{"formula": "Si0.5Ge0.5(100)-(2×1), with one H on each dimer atom", "case": "band of the rock of CH3 bonded to Si (mixed with the antisymmetric Si-C stretch of CH3 bonded to Si; the 3rd highest in wavenumber of 3 such; 3 modes per cell) at the reacting site after the step Si-H* + SiMe3(NMe2) → Si-SiMe3* + HNMe2, 1.2 nm² cell", "xc": "rev-vdW-DF2", "remark": "not checked against measurements; one random arrangement of the alloy; the product may have lower forms", "absolute IR intensity A per cell (E-field perpendicular to the surface) [km/mol]": 0.5}
{"formula": "ScSi", "sg": "Cmcm", "case": "Si_Sc–V_Sc defect complex", "xc": "RPBE + transition-state theory with r²SCAN vibrations", "remark": "the same calculation in r2SCAN missed its lab check on diffusion in compounds; its lowest form is 2 × Sc vacancy plus Si interstitial; a lower path may exist", "lg D of the migrating defect in the [001] direction (c axis), D in cm² s⁻¹, 300 °C": -16.5}
{"formula": "polar o-phase (Pca21) Hf0.5Zr0.5O2 (100) film with 6 layers of metal ions and vacuum on both sides", "case": "polar axis: c, ordering: alternate Hf and Zr planes, adsorbate loading per face: 1 H2O per 26 Å²", "xc": "r²SCAN+rVV10", "remark": "not checked against measurements", "ratio of mid-film to bulk polar displacement along the bulk polar direction [%]": 94, "abs. IP polar displacement, cations vs. anions, film center [Å]": 0.271, "polar displacement Δz (cation minus anion) in the central layers of the slab, toward the positive surface [Å]": 0.006}
{"formula": "one Re atom on free-standing monolayer h-BN with a divacancy", "xc": "HSE06+rVV10 on r²SCAN+rVV10 geometries", "remark": "not checked against measurements; assumes that the spin changes freely; leaving the opening costs more", "energy barrier for passing through the monolayer from the landing site [eV]": 0.75}
{"formula": "Pd in the symmetric tilt Σ3(112)/[1-10] GB of fcc Cu", "case": "replacing the least crowded copper atom, one solute atom for every 0.63 nm²", "xc": "r²SCAN", "remark": "this method missed its lab check", "energy of the segregated solute minus that of the solute on a substitutional site in bulk Cu [eV]": -0.14}
{"formula": "second saddle point on the path by which water cleaves the Ge–O bond of the GeO2 model compound GeCl2(OH)-OGeH3 in aqueous solution", "case": "3 further explicit waters, in pure water, associative path; at this point: H transfer", "xc": "ωB97M-V/SMD//B3LYP-D4", "Wiberg bond order (WBO) of the germanium–oxygen bond to the leaving group": 0.75, "net atomic charge of the germanium centre from intrinsic atomic orbitals [e]": 1.45, "IAO atomic charge on the departing O atom [e]": -0.91}
{"formula": "In2O3 (amorphous)", "case": "11 non-hydroxyl O atoms (those within 4 Å of the defect) at interstitial H (charge -1; as a hydroxyl; nearest metals In at 2.6 Å, In at 2.7 Å, In at 3.0 Å, In at 3.1 Å and In at 3.2 Å)", "xc": "r²SCAN", "remark": "not checked against measurements; a learned potential made the glass; it may ionize in a larger cell; metals trap two of the electrons, and in HSE06 such forms are almost never as stable as charge +1; includes a lasting rearrangement of the glass; without the cell's charged background, about 0.2 eV higher per unit of positive charge", "mean initial-state O 1s core-level shift (CLS) in binding energy vs. the same atoms without the defect [eV]": -0.14}
{"formula": "a-InGaZnO4 cooled at a rate of 270 × 10¹² K/s", "case": "O atom (bonded to 2 In, 1 Ga and 1 Zn; 3.25 Å from the defect) at interstitial H (charge -1; as a hydroxyl; nearest metals Zn at 2.5 Å, In at 2.7 Å, Ga at 2.9 Å, In at 3.0 Å and In at 3.0 Å)", "xc": "HSE06 on r²SCAN geometries", "remark": "such values missed their lab check; a learned potential made the glass; it may ionize in a larger cell; metals trap two of the electrons, and in HSE06 such forms are almost never as stable as charge +1", "¹⁷O C_Q [MHz]": -2.98}